r²SCAN + T-matrix and Boltzmann transport predicts that the O vacancy in rutile germanium(IV) oxide (P4_2/mnm) (neutral defects, 1 × 10²⁰ cm⁻³, 300 K, RTA) (remark: this method missed its lab check; a lower structure may have been missed; this charge state may not be the stable one) has a vibrational frequency below which modes carry 50% of the phonon heat flux of 4.2 THz and a phonon mean free path ℓ at which the normalised accumulated κ is 50% of 33 nm.

r²SCAN + T-matrix and Boltzmann transport gives interstitial Fe in monoclinic ZrO2 (P21/c) (charge +3, 3 unpaired electrons, no free-carrier scattering, 1e20 defects/cm³, 300 K, relaxation-time approximation) (remark: this method missed its lab check on dopants that give free carriers; the defect's scattering is probably a little low; leaves out scattering by the defect's spin or reorientation; the host's anharmonic force constants fit less well than usual) a vibrational frequency below which modes carry 50% of the phonon heat flux of 2.7 THz and a phonon mean free path ℓ at which the normalised accumulated κ is 50% of 24 nm.

HSE06 (partly with r²SCAN force constants) + T-matrix and Boltzmann transport predicts that Co at the Zn position in ZnInGaO4 (IGZO) (R3m) (modeled as ordered, 1 x 10^20 defects per cm^3 of charge +1 and 4 unpaired spins, ignoring phonon scattering by free carriers, within the RTA at 300 K) (remark: the same calculation in r2SCAN missed its lab check on dopants that give free carriers; the defect's scattering is probably a little low; leaves out scattering by the defect's spin or reorientation; the change in the bonds probably reaches beyond the atoms calculated; the real, disordered material conducts heat much less well) has a vibrational frequency below which modes carry 50% of the phonon heat flux of 1.7 THz and a phonon mean free path ℓ at which the normalised accumulated κ is 50% of 180 nm.

HSE06 (partly with r²SCAN force constants) + T-matrix and Boltzmann transport predicts that Mn at the In position in bixbyite diindium trioxide (C2-symmetric In site, charge +1, 3 unpaired electrons, free-carrier scattering excluded, 1×10²⁰ defects cm⁻³, 300 K, RTA) (remark: the same calculation in r2SCAN missed its lab check on dopants that give free carriers; the defect's scattering is probably a little low; leaves out scattering by the defect's spin or reorientation) has a vibrational frequency below which modes carry 50% of the phonon heat flux of 1.5 THz and a phonon mean free path ℓ at which the normalised accumulated κ is 50% of 120 nm.

HSE06 (partly with r²SCAN force constants) + T-matrix and Boltzmann transport gives an interstitial C atom in zinc-blende boron monophosphide (F-43m) (neutral defects, 1 × 10²⁰ cm⁻³, 300 K, RTA) (remark: the same calculation in r2SCAN missed its lab check; from a small supercell, whose images affect the defect strongly) a vibrational frequency below which modes carry 50% of the phonon heat flux of 5.8 THz and a phonon mean free path ℓ at which the normalised accumulated κ is 50% of 97 nm.

PBEsol (partly with r²SCAN force constants) + T-matrix and Boltzmann transport gives Mn at the Sn position in rutile tin(IV) oxide (defect conc. 1E20/cm³, zero charge, 3 unpaired e⁻, temp. 300 K, relaxation-time approx.) (remark: the same calculation in r2SCAN missed its lab check; leaves out scattering by the defect's spin or reorientation) a vibrational frequency below which modes carry 50% of the phonon heat flux of 2.7 THz and a phonon mean free path ℓ at which the normalised accumulated κ is 50% of 67 nm.

HSE06 (partly with r²SCAN force constants) + T-matrix and Boltzmann transport gives In at the Zn position in ZnTe (zinc telluride) (F-43m) (+1 charge state, 1 × 10²⁰ defects per cm³, at 300 K within the relaxation time approximation, excluding scattering by free carriers) (remark: the same calculation in r2SCAN missed its lab check on dopants that give free carriers; the defect's scattering is probably a little low; the change in the bonds probably reaches beyond the atoms calculated) a vibrational frequency below which modes carry 50% of the phonon heat flux of 0.95 THz and a phonon mean free path ℓ at which the normalised accumulated κ is 50% of 420 nm.